Simulation summary

Crystal; Symmetry; Theory; Result
tetragonal Zr₂RhGe₂; P4/mbm, no. 127; r2SCAN; "imaginary part of the dielectric constant due to interband transitions at 3 eV 17; imaginary part of the dielectric constant due to interband transitions at 5 eV 12"
Cr4As3; Cm; r2SCAN; electronic DOS at the Fermi energy 0.36 per eV per atom
GdRhSi3; I4mm; r2SCAN; "intraband plasma frequency 3.94 eV; root-mean-square Fermi velocity 5.82 ×10⁵ m/s; bulk resistivity × electron mean free path 20.0 ×10⁻¹⁶ Ω m²; min. plasma freq. 3.22 eV; Drude plasma energy (maximum over directions) 4.25 eV; resistivity–mean free path product along the best axis 17.7 ×10⁻¹⁶ Ω m²"
triclinic (H₃O)ReO₄; P1̄, no. 2; r2SCAN+rVV10; "hole effective mass mh* at 13° to the [11̄1] axis 4.1 mₑ; hole effective mass mh* at 8° to the [111̄] axis 6.0 mₑ; hole effective mass mh* at 13° to the [11̄1̄] axis 17 mₑ"
CoPtCl6; C2/c; r2SCAN+U+rVV10; volume per atom 22.6 Å³/atom
hexagonal Y₆AgGe₂; P6̄2m, no. 189; r2SCAN; "electric field gradient Vzz at Ag 8.25 ×10²¹ V/m²; (Vxx − Vyy)/Vzz at the Ag site 0.00; electric field gradient Vzz at Ge 3.88 ×10²¹ V/m²; (Vxx − Vyy)/Vzz at the Ge site 0.00; Ge NQCC (absolute value) 18.4 MHz; max. NQR freq. (Ge) 3.06 MHz"
orthorhombic Y₆AlSi₂; Immm, no. 71; r2SCAN; "4d orbital population per Y atom (occupied states) 2.0; centroid of the occupied Y 4d PDOS (EF = 0) -1.53 eV; 3p orbital population per Al atom (occupied states) 2.5; centroid of the occupied Al 3p PDOS (EF = 0) -1.62 eV; 3p orbital population per Si atom (occupied states) 3.1; centroid of the occupied Si 3p PDOS (EF = 0) -2.57 eV"
tetragonal U₂Co₂Al; P4/mbm, no. 127; r2SCAN; density of states at the Fermi energy including spin-orbit interaction 1.12 per eV per atom
rhombohedral Na₂SrAg₂Sb₂; R3̄m, no. 166; r2SCAN+rVV10; "average Bader volume of Na 10.4 Å^3; average Bader volume of Sr 20.3 Å^3; average Bader volume of Ag 28.6 Å^3; average Bader volume of Sb 42.3 Å^3"
trigonal TlMnCrI₆; P312, no. 149; r2SCAN+U+rVV10; "valence band effective density of states Nv at 300 K 2.1e+19 cm⁻³; splitting between the top valence band and the next same-spin band 0.35 eV; energy offset to the valence-band maximum of the other spin channel 0.31 eV"
tetragonal La₂Pt₃Zn₄In; P4̄m2, no. 115; r2SCAN; "unscreened Drude ħω_p 4.47 eV; lowest principal unscreened plasma frequency 2.85 eV; position of the lowest plasmon resonance 12.94 eV; negative of the ratio of the real to the imaginary part of the permittivity at 633 nm 0.51; fraction of incident sunlight absorbed by an opaque specimen 37 %; daylight transmittance of a 10 nm film 34 %"
SmPtGa; Pnma; r2SCAN; formation energy from the elements -1.17 eV/atom
orthorhombic BaPd₂Si₂; Cmcm, no. 63; r2SCAN; "average Bader volume of Ba 28.5 Å^3; average Bader volume of Pd 21.5 Å^3; average Bader volume of Si 20.8 Å^3"
ScSi; Cmcm; r2SCAN; "closest Si–Si contact distance 2.41 Å; nearest-neighbour Sc–Si distance 2.77 Å"
orthorhombic BWO (Bi₂WO₆); Cmc2₁, no. 36; r2SCAN; "average Bader volume of Bi 18.4 Å^3; average Bader volume of W 8.9 Å^3; average Bader volume of O 12.8 Å^3"
Cu3SnBr2F6; C2/m; r2SCAN; volume per atom 18.8 Å³/atom
tetragonal Ni₁₂SnSb₃; P4/mmm, no. 123; r2SCAN; "imaginary part of the dielectric constant due to interband transitions at 3 eV 8.7; imaginary part of the dielectric constant due to interband transitions at 5 eV 8.9"
Sr2Pt4AuAs3; P-4m2; r2SCAN; formation energy from the elements -0.74 eV/atom
Nb2MnRu; P4/mmm; r2SCAN; "4d orbital population per Nb atom (occupied states) 4.1; centroid of the occupied Nb 4d PDOS (EF = 0) -3.32 eV; 3d orbital population per Mn atom (occupied states) 5.9; centroid of the occupied Mn 3d PDOS (EF = 0) -2.38 eV; 4d orbital population per Ru atom (occupied states) 7.3; centroid of the occupied Ru 4d PDOS (EF = 0) -3.48 eV"
Ag2MgSiS4; I-4; r2SCAN; "stiffness coefficient c11 79.9 GPa; stiffness coefficient c12 55.0 GPa; stiffness coefficient c13 55.0 GPa; stiffness coefficient c33 75.7 GPa; stiffness coefficient c44 19.7 GPa; stiffness coefficient c66 25.4 GPa"
monoclinic Au₂SbSe; Cm, no. 8; r2SCAN; "reflectivity (450 nm) 46 %; reflectivity (550 nm) 44 %; reflectivity (633 nm) 43 %; reflectivity (650 nm) 42 %"
orthorhombic Ca₃Pd₂Ag; Cmmm, no. 65; r2SCAN; "imaginary part of the dielectric constant due to interband transitions at 3 eV 4.4; imaginary part of the dielectric constant due to interband transitions at 5 eV 3.7"
monoclinic Ba₂SnTe₃; C2/c, no. 15; r2SCAN+rVV10; "b-axis hole mass mh,b 0.88 mₑ; effective mass of holes at 7° to the c-axis 2.6 mₑ; mh at 7° to the (100) plane normal 4.9 mₑ"
ZnH2P2O7; C2/c; r2SCAN; theoretical Eg^dir 6.01 eV